- Zr3PdZn2 (P4/mmm), neutral Zr-on-Zn antisite, 24-atom cell, from the pure elements: r²SCAN defect formation enthalpy ΔHf 1.0 eV
- monoclinic YbH2O2Cl (P21/m, #11), substitutional sulfur on the chlorine site, substituted fraction x = 1/4: r²SCAN (remark: doubtful) ΔE_sub 1.9 eV